{"compound": "BeThN₂", "space_group": "I4̄2d, tetragonal", "method": "r2SCAN+rVV10, averaged at 300 K", "direction-averaged hole mass [m0]": 1.03}
{"compound": "SnI₂", "space_group": "Pmma, orthorhombic", "method": "r2SCAN, averaged at 300 K", "direction-averaged hole mass [m0]": 1.14}
{"compound": "SrGaAlO₄", "space_group": "P2₁, monoclinic", "method": "r2SCAN, averaged at 300 K", "direction-averaged hole mass [m0]": 14.14}
{"compound": "Pb₄OSe₃", "space_group": "Pmmn, orthorhombic", "method": "r2SCAN+rVV10, averaged at 300 K", "direction-averaged hole mass [m0]": 0.37}
{"compound": "WSeS", "space_group": "P6̄m2, hexagonal", "method": "r2SCAN, averaged at 300 K", "direction-averaged hole mass [m0]": 0.75}
{"compound": "CaAl₂P₂", "space_group": "R3̄m, rhombohedral", "method": "r2SCAN+rVV10, averaged at 300 K", "direction-averaged hole mass [m0]": 0.26}
{"compound": "Cs₂BiGaBr₆", "space_group": "Fm3̄m, cubic", "method": "r2SCAN+rVV10, averaged at 300 K", "direction-averaged hole mass [m0]": 0.07}
{"compound": "ThSeS", "space_group": "Pnma, orthorhombic", "method": "a calculation of effective masses (r2SCAN on HSE06's structure, without spin-orbit coupling)", "direction-averaged hole mass [m0]": 0.56, "electron DOS mass [m0]": 0.56, "m*e along the lightest axis [m0]": 0.54, "electron effective mass in the heaviest direction [m0]": 0.60, "energy of the next band above the CBM at the same k-point, relative to the CBM [eV]": 0.95, "hole density-of-states effective mass (r2SCAN) [m0]": 0.56}
{"compound": "Ba₂ZnWO₆", "space_group": "Fm3̄m, cubic", "method": "a calculation of effective masses (r2SCAN on HSE06's structure, without spin-orbit coupling)", "direction-averaged hole mass [m0]": 1.06, "electron DOS mass [m0]": 3.47, "m*e along the lightest axis [m0]": 1.58, "electron effective mass in the heaviest direction [m0]": 1.58, "energy of the next band above the CBM at the same k-point, relative to the CBM [eV]": 1.00, "hole density-of-states effective mass [m0]": 9.88}
{"compound": "CrS", "space_group": "P4₂/mmc, tetragonal", "method": "r2SCAN, averaged at 300 K", "direction-averaged hole mass [m0]": 5.58}
{"compound": "GaGeTe₃", "space_group": "R3̄, rhombohedral", "method": "r2SCAN+rVV10, averaged at 300 K", "direction-averaged hole mass [m0]": 0.40}
{"compound": "KLuS₂", "space_group": "R3̄m, rhombohedral", "method": "a calculation of effective masses (r2SCAN on HSE06's structure, without spin-orbit coupling)", "direction-averaged hole mass [m0]": 0.82, "electron DOS mass [m0]": 1.40, "m*e along the lightest axis [m0]": 0.48, "electron effective mass in the heaviest direction [m0]": 0.74, "energy of the next band above the CBM at the same k-point, relative to the CBM [eV]": 2.72, "hole density-of-states effective mass [m0]": 1.69}
{"compound": "LiBaSb", "space_group": "P6̄m2, hexagonal", "method": "r2SCAN+rVV10, averaged at 300 K", "direction-averaged hole mass [m0]": 0.32}
{"compound": "Ca₂CdP₂", "space_group": "Cmc2₁, orthorhombic", "method": "a calculation of effective masses (r2SCAN on HSE06's structure, without spin-orbit coupling)", "direction-averaged hole mass [m0]": 0.51, "electron DOS mass [m0]": 0.78, "m*e along the lightest axis [m0]": 0.20, "electron effective mass in the heaviest direction [m0]": 1.31, "energy of the next band above the CBM at the same k-point, relative to the CBM [eV]": 1.01, "hole density-of-states effective mass [m0]": 0.64}
{"compound": "CuGaSi2As4", "space_group": "P-42c", "method": "a calculation of effective masses (r2SCAN on HSE06's structure, without spin-orbit coupling)", "direction-averaged hole mass [m0]": 0.32, "electron DOS mass [m0]": 0.17, "m*e along the lightest axis [m0]": 0.16, "electron effective mass in the heaviest direction [m0]": 0.19, "energy of the next band above the CBM at the same k-point, relative to the CBM [eV]": 0.59, "hole density-of-states effective mass [m0]": 0.38}
{"compound": "Al₄P₂S₃", "space_group": "Cc, monoclinic", "method": "r2SCAN, averaged at 300 K", "direction-averaged hole mass [m0]": 3.43}
{"compound": "LiCaBi", "space_group": "Pnma, orthorhombic", "method": "a calculation of effective masses (r2SCAN on HSE06+D3's structure, without spin-orbit coupling)", "direction-averaged hole mass [m0]": 0.21, "electron DOS mass [m0]": 0.91, "m*e along the lightest axis [m0]": 0.23, "electron effective mass in the heaviest direction [m0]": 1.04, "energy of the next band above the CBM at the same k-point, relative to the CBM [eV]": 0.56, "hole density-of-states effective mass [m0]": 0.29}
{"compound": "KAg₂PS₄", "space_group": "I4̄2m, tetragonal", "method": "r2SCAN+rVV10, averaged at 300 K", "direction-averaged hole mass [m0]": 0.55}
{"compound": "wurtz-stannite Li₂CdGeO₄", "method": "r2SCAN, averaged at 300 K", "direction-averaged hole mass [m0]": 2.64}
{"compound": "Tl₂Ba₂Si₂O₇", "space_group": "R3̄m, rhombohedral", "method": "r2SCAN, averaged at 300 K", "direction-averaged hole mass [m0]": 1.27}
{"compound": "sphalerite (ZnS)", "expt.": "hole mass 0.59 m_e (zincblende, 300 K)", "method": "r2SCAN, averaged at 300 K", "direction-averaged hole mass [m0]": 0.77}
{"compound": "TlPb₂Ta₃O₁₀", "space_group": "P4/mmm, tetragonal", "method": "r2SCAN, averaged at 300 K", "direction-averaged hole mass [m0]": 0.71}
{"compound": "LiSnN", "space_group": "R3̄m, rhombohedral", "method": "r2SCAN+rVV10, averaged at 300 K", "direction-averaged hole mass [m0]": 1.34}
{"compound": "ReAlSi", "space_group": "C2, monoclinic", "method": "r2SCAN+rVV10, averaged at 300 K", "direction-averaged hole mass [m0]": 0.30}